* Ba4PbAt4(1 1 0) slab (C2/m), 9.6 Å thick film: DFT (PBEsol) ionization energy 3.05 eV
* Hf2SnS5Se (Cm), sheet, 2 layers: DFT (LDA) (remark: doubtful) ionization energy 6.43 eV
* Rb2In2As2O (C2/m), (010) surface, 10.7 Å film: HSEsol ionization energy 4.36 eV
* CsRb4I5(0 0 1) slab (Immm), 13.0 Å thick film: DFT (r2SCAN) ionization energy 5.36 eV